Calculated properties

* tetragonal ordered Sc0.4In0.2Al0.4N in I4/mmm, uniaxial [001] strain of -1%: PBEsol average transverse strain 0.271 %
* CuMnSb in I-4m2, -2% uniaxial strain along [001]: PBEsol average transverse strain 0.741 %
* hexagonal PtAu in P-6m2, uniaxial [0001] strain of +0.5%: r2SCAN average transverse strain -0.147 %
* trigonal TiMo2NbS8 in P3m1, uniaxial [1-100] strain of -1%: PBE+D3(BJ) average transverse strain 0.213 %